Nb6VNi [I4/mmm] / DFT-r2SCAN / V_zz at the V nucleus: -5.84 ×10²¹ V/m² / asymmetry parameter of the electric field gradient at V: 0.03 / V quadrupolar coupling constant C_Q (absolute value): 7.35 MHz / V NQR frequency ν_NQR (highest line): 1.57 MHz / V_zz at the Ni nucleus: -1.58 ×10²¹ V/m² / asymmetry parameter of the electric field gradient at Ni: 0.03
C15H6BrF4N [P-1] / r²SCAN+rVV10 / Br 4p electron count per atom (filled states): 4.9 / VBM-referenced center of mass of the occupied Br 4p partial DOS: -2.86 eV / F 2p electron count per atom (filled states): 5.2 / VBM-referenced center of mass of the occupied F 2p partial DOS: -6.59 eV
LaYRhPt [Amm2] / DFT-r2SCAN / interband ε_2 averaged over 800–2500 nm: 27
La2CuZn3Ge4 [P-4m2] / DFT-r2SCAN / ε_2^inter(3 eV): 16 / ε_2^inter(5 eV): 7.9
Pd4AgP [C2/c] / DFT-r2SCAN / NN Pd–P separation: 2.25 Å / NN Pd–Ag separation: 2.81 Å
CaCrGe3 [P6_3/mmc] / DFT-r2SCAN / shortest Ge–Ge distance: 2.52 Å / NN Cr–Ge separation: 2.54 Å / NN Ca–Ge separation: 3.09 Å
Sc3Ga2Al [Cmmm] / DFT-r2SCAN / ε_2^inter(0.5 eV): 13 / ε_2^inter(0.75 eV): 16 / ε_2^inter(1 eV): 22 / ε_2^inter(1.25 eV): 34 / ε_2^inter(1.5 eV): 40 / ε_2^inter(2 eV): 28
C9H10N4O [P-1] / r²SCAN+rVV10 shifted to the HSE06 gap / direct absorption onset at α = 1 μm⁻¹: 4.56 eV / calculated absorption onset relative to the band gap: 0.08 eV / direct absorption onset at α = 10 μm⁻¹: 4.63 eV / direct optical absorption coefficient α at λ = 589 nm: 0.00 per μm / ideal solar cell efficiency for a 0.5 μm thick absorber with direct absorption only: 0.0 %